| Compound | System | Method | Remark | Result |
|---|---|---|---|---|
| glassy In2O3 | O atom (bonded to 3 In; 3.89 Å from the defect) at an O vacancy holding two H (charge +2; as one H on metal and a hydroxyl; the missing O was bonded to 4 In; nearest metals In at 2.1 Å, In at 2.5 Å, In at 2.8 Å, In at 2.9 Å and In at 3.5 Å) | r²SCAN | such values missed their lab check; a learned potential made the glass | ¹⁷O NMR quadrupolar coupling parameter C_Q 4.12 MHz; asymmetry parameter η of the electric field gradient tensor 0.77 |
| amorphous indium gallium zinc oxide with an atomic ratio of In:Ga:Zn = 2:1:3 | O atom (bonded to 2 In, 1 Ga and 1 Zn; 2.65 Å from the defect) at interstitial H (charge -1; as H on metal; nearest metals Ga at 1.6 Å, Ga at 2.0 Å, Zn at 2.6 Å, Zn at 3.1 Å and In at 3.3 Å) | LAK on r²SCAN geometries | such values missed their lab check; a learned potential made the glass; usually not the lowest form at this charge | ¹⁷O NMR quadrupolar coupling parameter C_Q 2.07 MHz |
| amorphous indium gallium zinc oxide with an atomic ratio of In:Ga:Zn = 10:1:1 | O atom (bonded to 4 In at 2.10 to 2.27 Å), sample 2, generated by quenching, no defect introduced | r²SCAN | such values missed their lab check; a learned potential made the glass | ¹⁷O NMR quadrupolar coupling parameter C_Q -2.40 MHz; asymmetry parameter η of the electric field gradient tensor 0.15 |
| amorphous ternary oxide containing indium and gallium in a mole ratio of 1 to 5 | O atom (bonded to 1 In and 2 Ga; 2.66 Å from the defect) at an O vacancy (charge 0; the missing O was bonded to 4 Ga; nearest metals Ga at 1.3 Å, Ga at 1.6 Å, Ga at 2.3 Å, Ga at 2.3 Å and Ga at 3.4 Å) | HSE06 on r²SCAN geometries | such values missed their lab check; a learned potential made the glass | ¹⁷O NMR quadrupolar coupling parameter C_Q -5.00 MHz |
| amorphous ternary oxide containing indium and zinc in a mole ratio of 1 to 1 | O atom (bonded to 3 In and 1 Zn; 3.76 Å from the defect) at interstitial H (charge -1; as H on metal; nearest metals In at 1.8 Å, Zn at 2.3 Å, Zn at 2.6 Å, Zn at 2.7 Å and In at 3.2 Å) | HSE06 on r²SCAN geometries | such values missed their lab check; a learned potential made the glass; usually not the lowest form at this charge | ¹⁷O NMR quadrupolar coupling parameter C_Q 4.18 MHz |
| low-density amorphous InGaZnO4 (4.75 g/cm³) | O atom (bonded to 1 In and 2 Zn; 3.63 Å from the defect) at an O vacancy holding two H (charge +2; as one H on metal and a hydroxyl; the missing O was bonded to 1 In, 1 Ga and 1 Zn; nearest metals Ga at 1.8 Å, In at 2.1 Å, Zn at 2.6 Å, Ga at 3.1 Å and Zn at 3.8 Å) | r²SCAN | such values missed their lab check; a learned potential made the glass | ¹⁷O NMR quadrupolar coupling parameter C_Q 4.63 MHz; asymmetry parameter η of the electric field gradient tensor 0.68 |
| amorphous indium gallium zinc oxide with an atomic ratio of In:Ga:Zn = 2:3:1 | O atom (neighbours Ga at 1.84 Å (which has 4 O), In at 2.04 Å (6 O), In at 2.13 Å (6 O); 2.95 Å from the defect) at an O vacancy holding one H (charge +1; as H on metal; the missing O was bonded to 1 In and 2 Ga; nearest metals Ga at 1.8 Å, In at 2.2 Å, Ga at 2.9 Å, Ga at 3.4 Å and Ga at 3.6 Å) | HSE06 on r²SCAN geometries | such values missed their lab check; a learned potential made the glass; includes a lasting rearrangement of the glass | ¹⁷O NMR quadrupolar coupling parameter C_Q 5.70 MHz; asymmetry parameter η of the electric field gradient tensor 0.19 |
| amorphous In-Ga-Zn oxide (In:Ga:Zn = 2:1:1) | O atom (bonded to 2 In, 1 Ga and 1 Zn at 1.90 to 2.32 Å), defect-free, quenched sample 2 | r²SCAN with semicore states | such values missed their lab check; a learned potential made the glass | ¹⁷O NMR quadrupolar coupling parameter C_Q -2.07 MHz |
| amorphous In-Ga-Zn oxide (In:Ga:Zn = 1:3:2) | O atom (bonded to 2 In and 2 Ga; 3.59 Å from the defect) at an O vacancy holding two H (charge +2; as one H on metal and a hydroxyl; the missing O was bonded to 1 In, 1 Ga and 2 Zn; nearest metals Ga at 1.7 Å, Zn at 2.1 Å, Zn at 2.3 Å, In at 2.8 Å and Ga at 3.5 Å) | r²SCAN | such values missed their lab check; a learned potential made the glass | ¹⁷O NMR quadrupolar coupling parameter C_Q -1.78 MHz; asymmetry parameter η of the electric field gradient tensor 0.79 |
| amorphous indium gallium zinc oxide with an atomic ratio of In:Ga:Zn = 3:1:1 | O atom (bonded to 4 In; 3.75 Å from the defect) at an O vacancy (charge 0; the missing O was bonded to 2 In and 1 Zn; nearest metals In at 2.0 Å, Zn at 2.1 Å, In at 2.6 Å, In at 2.7 Å and Ga at 3.4 Å) | LAK on r²SCAN geometries | such values missed their lab check; a learned potential made the glass; it may ionize in a larger cell | ¹⁷O NMR quadrupolar coupling parameter C_Q -2.54 MHz |
| amorphous indium gallium zinc oxide with an atomic ratio of In:Ga:Zn = 4:2:3 | O atom (bonded to 3 In and 1 Ga; 3.40 Å from the defect) at an O vacancy holding one H (charge -1; as H on metal; the missing O was bonded to 1 In, 1 Ga and 2 Zn; nearest metals In at 1.4 Å, In at 2.1 Å, In at 2.1 Å, Zn at 3.0 Å and Ga at 3.4 Å) | LAK on r²SCAN geometries | such values missed their lab check; a learned potential made the glass; metals trap two of the electrons, and in HSE06 such forms are almost never as stable as charge +1; the sign means little, as η is near 1 | ¹⁷O NMR quadrupolar coupling parameter C_Q -1.38 MHz |
| amorphous ternary oxide containing indium and zinc in a mole ratio of 2 to 1 | O atom (bonded to 4 In at 2.15 to 2.22 Å), sample 2, generated by quenching, no defect introduced | HSE06 on r²SCAN geometries | such values missed their lab check; a learned potential made the glass; the sign means little, as η is near 1 | ¹⁷O NMR quadrupolar coupling parameter C_Q -1.99 MHz |
| amorphous ternary oxide containing gallium and zinc in a mole ratio of 1 to 1 | O atom (bonded to 2 Ga and 2 Zn at 1.83 to 2.38 Å), sample 2, generated by quenching, no defect introduced | HSE06 on r²SCAN geometries | such values missed their lab check; a learned potential made the glass | ¹⁷O NMR quadrupolar coupling parameter C_Q 3.75 MHz |
| amorphous ternary oxide containing indium and gallium in a mole ratio of 1 to 1 | O atom (bonded to 2 In and 1 Ga at 1.83 to 2.19 Å), sample 4, generated by quenching, no defect introduced | r²SCAN | such values missed their lab check; a learned potential made the glass | ¹⁷O NMR quadrupolar coupling parameter C_Q 5.02 MHz; asymmetry parameter η of the electric field gradient tensor 0.41 |
| amorphous ternary oxide containing gallium and zinc in a mole ratio of 1 to 5 | O atom (bonded to 1 Ga and 2 Zn; 3.09 Å from the defect) at an O vacancy (charge +2; the missing O was bonded to 1 Ga and 2 Zn; nearest metals Zn at 2.3 Å, Zn at 2.6 Å, Zn at 2.7 Å, Zn at 2.7 Å and Ga at 3.1 Å) | HSE06 on r²SCAN geometries | such values missed their lab check; a learned potential made the glass; includes a lasting rearrangement of the glass; the sign means little, as η is near 1 | ¹⁷O NMR quadrupolar coupling parameter C_Q -3.80 MHz |
| amorphous indium gallium zinc oxide with an atomic ratio of In:Ga:Zn = 1:1:2 | O atom (bonded to 2 In and 2 Zn at 1.97 to 2.12 Å), sample 6, generated by quenching, no defect introduced | HSE06 on r²SCAN geometries | such values missed their lab check; a learned potential made the glass | ¹⁷O NMR quadrupolar coupling parameter C_Q 1.58 MHz |
| amorphous ternary oxide containing indium and gallium in a mole ratio of 1 to 2 | O atom (bonded to 2 In and 1 Ga; 2.62 Å from the defect) at interstitial H (charge -1; as H on metal; nearest metals In at 1.8 Å, In at 2.0 Å, Ga at 2.8 Å, In at 3.0 Å and In at 3.6 Å) | r²SCAN | such values missed their lab check; a learned potential made the glass; usually not the lowest form at this charge; includes a lasting rearrangement of the glass | ¹⁷O NMR quadrupolar coupling parameter C_Q 4.49 MHz; asymmetry parameter η of the electric field gradient tensor 0.61 |
| amorphous indium gallium zinc oxide with an atomic ratio of In:Ga:Zn = 1:3:6 | O atom (bonded to 1 In, 1 Ga and 1 Zn at 1.83 to 2.13 Å), sample 1, generated by quenching, no defect introduced | HSE06 on r²SCAN geometries | such values missed their lab check; a learned potential made the glass | ¹⁷O NMR quadrupolar coupling parameter C_Q 6.09 MHz |
| amorphous indium gallium zinc oxide with an atomic ratio of In:Ga:Zn = 1:1:4 | O atom (bonded to 3 In and 1 Zn; 3.55 Å from the defect) at interstitial H (charge -1; as a hydroxyl; nearest metals Zn at 2.2 Å, Zn at 2.4 Å, Zn at 2.4 Å, Ga at 2.6 Å and In at 2.9 Å) | LAK on r²SCAN geometries | such values missed their lab check; a learned potential made the glass; it may ionize in a larger cell; metals trap two of the electrons, and in HSE06 such forms are almost never as stable as charge +1 | ¹⁷O NMR quadrupolar coupling parameter C_Q 3.90 MHz |
| amorphous In-Ga oxide (In:Ga = 3:1) | O atom (bonded to 3 In at 2.04 to 2.08 Å), defect-free, quenched sample 2 | r²SCAN with semicore states | such values missed their lab check; a learned potential made the glass | ¹⁷O NMR quadrupolar coupling parameter C_Q 5.00 MHz |
| amorphous indium gallium zinc oxide with an atomic ratio of In:Ga:Zn = 4:1:1 | O atom (bonded to 3 In at 2.06 to 2.18 Å), sample 1, generated by quenching, no defect introduced | r²SCAN with semicore states | such values missed their lab check; a learned potential made the glass | ¹⁷O NMR quadrupolar coupling parameter C_Q 5.73 MHz |
| amorphous ternary oxide containing gallium and zinc in a mole ratio of 5 to 1 | O atom (bonded to 3 Ga and 1 Zn; 2.49 Å from the defect) at an O vacancy holding one H (charge -1; as H on metal; the missing O was bonded to 3 Ga; nearest metals Ga at 1.6 Å, Ga at 1.8 Å, Ga at 2.1 Å, Ga at 3.4 Å and Ga at 3.4 Å) | HSE06 on r²SCAN geometries | such values missed their lab check; a learned potential made the glass; metals trap two of the electrons, and in HSE06 such forms are almost never as stable as charge +1 | ¹⁷O NMR quadrupolar coupling parameter C_Q 3.42 MHz |
| amorphous ternary oxide containing indium and zinc in a mole ratio of 5 to 1 | O atom (bonded to 3 In and 1 Zn at 2.04 to 2.24 Å), sample 1, generated by quenching, no defect introduced | HSE06 on r²SCAN geometries | such values missed their lab check; a learned potential made the glass | ¹⁷O NMR quadrupolar coupling parameter C_Q -2.91 MHz |
| amorphous In-Ga-Zn oxide (In:Ga:Zn = 2:1:2) | O atom (bonded to 3 In and 1 Zn; 3.33 Å from the defect) at an O vacancy holding two H (charge 0; as two H on metals; the missing O was bonded to 2 In, 1 Ga and 1 Zn; nearest metals Zn at 1.9 Å, In at 2.2 Å, Ga at 2.3 Å, In at 2.6 Å and Zn at 3.1 Å) | HSE06 on r²SCAN geometries | such values missed their lab check; a learned potential made the glass; includes a lasting rearrangement of the glass; the sign means little, as η is near 1 | ¹⁷O NMR quadrupolar coupling parameter C_Q -2.05 MHz |
| amorphous In-Ga-Zn oxide (In:Ga:Zn = 3:1:2) | O atom (bonded to 2 Ga and 1 Zn at 1.80 to 1.98 Å), defect-free, quenched sample 1 | HSE06 on r²SCAN geometries | such values missed their lab check; a learned potential made the glass | ¹⁷O NMR quadrupolar coupling parameter C_Q -5.18 MHz |